Simulation summary

AlBS3(31-1) surface (Cc)
functional: r²SCAN
surface energy: 0.43 J/m²

Si4TeS2 (Pmn21), temperature: 300
functional: r²SCAN+rVV10
lattice thermal conductivity in its best direction at 300 K by the Boltzmann equation in r2SCAN: 17.61 W/(m K)
mean lattice thermal conductivity with one isotope of each element at 300 K by the Boltzmann equation in r2SCAN: 8.98 W/(m K)
share of the heat-carrying phonons' scattering that is by four-phonon collisions at 300 K by the Boltzmann equation in r2SCAN: 8.4 %
free path beyond which half of the heat is carried at 300 K by the Boltzmann equation in r2SCAN: 25.6 nm
lattice thermal conductivity along a at 300 K by the Boltzmann equation in r2SCAN: 7.05 W/(m K)
lattice thermal conductivity along b at 300 K by the Boltzmann equation in r2SCAN: 1.51 W/(m K)

SbTeSe (C2/m)
functional: Meep, on r²SCAN+rVV10
wire-grid extinction ratio at 193 nm: 9.5 dB
wire-grid transmittance at 193 nm: 22 %

HfBeGa2 (P4/mmm)
functional: GGA-PBEsol
bulk modulus: 124 GPa

PbTi3O7 (R-3m)
functional: HSE06
computed band gap: 3.24 eV

KAgTa2O6 (R32)
functional: r²SCAN
density: 8.03 g/cm³
energy above competing phases: 19 meV/atom
cohesive energy: 6.24 eV/atom

CdZnSb2 (Pca21), temperature: 300
functional: Boltzmann equation in PET-MAD, on a structure that the potential relaxed and DFT didn't
share of the lattice thermal conductivity that is tunnelling between modes at 300 K by the Boltzmann equation in a learned potential: 24.61 %
share of the heat-carrying phonons' scattering that is by four-phonon collisions at 300 K by the Boltzmann equation in a learned potential: 21.6 %
free path beyond which half of the heat is carried at 300 K by the Boltzmann equation in a learned potential: 19.3 nm
lattice thermal conductivity along a at 300 K by the Boltzmann equation in a learned potential: 0.67 W/(m K)
lattice thermal conductivity along b at 300 K by the Boltzmann equation in a learned potential: 0.50 W/(m K)
lattice thermal conductivity along c at 300 K by the Boltzmann equation in a learned potential: 0.66 W/(m K)

In4C6Te5(0001) surface (P3m1)
functional: r²SCAN+rVV10
surface energy: 0.14 J/m²

Hf5IrBi2 (I4/mcm), gap: HSE06
functional: Meep, on r²SCAN
mask's difference in best focus between two pitches: 7.0 nm
contrast of the mask's dense lines: 93.8 %

TiNb4O5 (P4/m)
functional: r²SCAN+U
bulk modulus: 252 GPa

MgBeS2 (I-42d)
functional: HSE06
net magnetic moment: 0.00 μB per atom

Sc2TiN3 (P-3m1)
functional: r²SCAN
formation energy: -2.10 eV per atom

2H-copper aluminum dioxide
functional: r²SCAN
mean linear thermal expansion at 300 K in the full quasi-harmonic approximation by r2SCAN: 6.6 10⁻⁶/K
share of the positive part of the expansion at 300 K that modes with a negative Grüneisen parameter cancel, by r2SCAN: 0.00 %
ratio of the lattice thermal conductivity to the linear expansion at 300 K in r2SCAN: 9.85 MW/m
experiment: CuAlO2 (delafossite, R-3m): linear thermal expansion coefficient = 4.1 10⁻⁶/K (along c, 298 to 1273 K)

In4Te2Se3 (P-3m1)
functional: rev-vdW-DF2
computed band gap: 0.00 eV

Sc2Pt2SnTe (I-42d)
functional: Meep, on r²SCAN with the gap of HSE06
wire-grid extinction ratio at 365 nm: 34.8 dB
wire-grid transmittance at 365 nm: 64 %

ErZrRu2(331) surface (Fm-3m)
functional: r²SCAN+U
surface energy: 2.22 J/m²

ZnGaGeN3 (P21)
functional: HSE06
net magnetic moment: 0.00 μB per atom

LiCoB4 (Cmmm), spin-orbit: if heavy
functional: anisotropic Eliashberg theory in r²SCAN
superconducting temperature by anisotropic Eliashberg theory in r2SCAN, with any correction for spin-orbit coupling: 1.4 K

chromium orthoniobate (P2/c)
functional: HSE06, on the structure from r²SCAN+U
electronic permittivity: 5.41

Na3LaTa4O12 (Im-3)
functional: GGA-PBEsol
formation energy: -2.80 eV per atom

NiPtO3 (R-3), temperature: 300
functional: Boltzmann equation in PET-OMat, on a structure that the potential relaxed and DFT didn't
remark: without scattering by spins
lattice thermal conductivity along b at 300 K by the Boltzmann equation in a learned potential: 23.74 W/(m K)
lattice thermal conductivity along c at 300 K by the Boltzmann equation in a learned potential: 14.16 W/(m K)

CsCu4S3 (P4/mmm)
functional: r²SCAN
resistivity at 300 K: 100.0 μΩ cm

Na4PtIn (P63/mmc)
functional: r²SCAN
bulk modulus: 20 GPa

Y2WN4 (Pnma)
functional: a learned potential, quasi-harmonic to first order, on a structure that the potential relaxed and DFT didn't
thermal expansion along c at 300 K by a learned potential: 6.3 10⁻⁶/K

NaCu3O2(010) surface (Ibam)
functional: r²SCAN
remark: may be polar
surface energy: 1.71 J/m²

PbSe3 (P21/m)
functional: r²SCAN+rVV10
shear modulus: 11 GPa
Young's modulus: 29 GPa

AlSi2ON3(0001) surface (P63/m)
functional: r²SCAN
surface energy: 2.42 J/m²

LiSrAlSb2 (P3m1), (01-12) surface
functional: r²SCAN
remark: may be polar
surface energy: 0.51 J/m²

alpha-aluminum(III) oxide
functional: r²SCAN
electronic permittivity: 3.06
lowest optical vibration at Γ: 306 cm⁻¹
highest vibration at Γ, with the longitudinal shift: 906 cm⁻¹
experiment: electronic permittivity = 3.1 (single crystal, 300 K)

TiAuAl (F-43m), carriers: holes
functional: full matrix elements in PBEsol, on HSE06's bands
hole mobility from full matrix elements: 15 cm²/(V s)

CuMg3O4 (I4/mmm)
functional: r²SCAN+U+rVV10
volume: 9.3 Å³ per atom

astatine bromide (Pnma)
functional: HSE06+D3
formation energy: -0.11 eV per atom